Calculated properties

Task: estimate the r²SCAN result for a Pt<sub>2</sub>Si contact on Si(001).
Answer: interface energy E<sub>int</sub> 0.64 J/m2

Q: What does r²SCAN+rVV10 give for the Al-terminated Ta<sub>2</sub>AlC(0001) (211 MAX structure)/Pd(111) interface (remark: this method failed its lab check)?
A: The reversible work per unit area to separate the interface into two free surfaces is 4.98 J/m2, the W<sub>adh</sub> (upper limit 2 × metal surface energy) is 3.78 J/m2 and the equilibrium wetting angle θ<sub>eq</sub> is 0 degrees.

Task: estimate the r²SCAN with HSE06 band edges result for V3Si on O-terminated diamond(111) (remark: this method failed its lab check).
Answer: n-SBH 3.38 eV and p-SBH 1.91 eV

Task: estimate the a dielectric-dependent hybrid with spin–orbit coupling result for the β-(Al<sub>0.125</sub>Ga<sub>0.875</sub>)<sub>2</sub>O<sub>3</sub>/β-(Al<sub>0.75</sub>In<sub>0.25</sub>)<sub>2</sub>O<sub>3</sub> interface, coherently strained to (010)-oriented β-Ga<sub>2</sub>O<sub>3</sub>.
Answer: CBO (β-(Al0.75In0.25)2O3 − β-(Al0.125Ga0.875)2O3) 0.580 eV, computed E<sub>g</sub>(β-(Al0.125Ga0.875)2O3) 5.240 eV and computed E<sub>g</sub>(β-(Al0.75In0.25)2O3) 6.079 eV

Task: estimate the r²SCAN+rVV10 result for LaB<sub>6</sub>(111) [Pm-3m]/ZrPtGe(101) [Pnma].
Answer: work per unit area to separate the interface into two free surfaces 2.26 J/m2, minimum distance across the interface d<sub>min</sub> 2.11 Å and contact potential across the interface -0.70 eV

Task: estimate the r²SCAN+rVV10 result for R-3m Pt3Te4(0001) on I4/mmm VNi3(101).
Answer: work per unit area to separate the interface into two free surfaces 2.47 J/m2, minimum distance across the interface d<sub>min</sub> 2.33 Å and contact potential across the interface 0.00 eV

Task: estimate the r²SCAN result for a NiSb contact on InAlAs<sub>2</sub>(110).
Answer: interface energy E<sub>int</sub> 0.87 J/m2

Q: What does r²SCAN+rVV10 give for LaRh(010) [Cmcm]/PtP<sub>2</sub>(100) [Pa-3] (remark: this method failed a lab check: work of separation)?
A: The work per unit area to separate the interface into two free surfaces is 2.78 J/m2.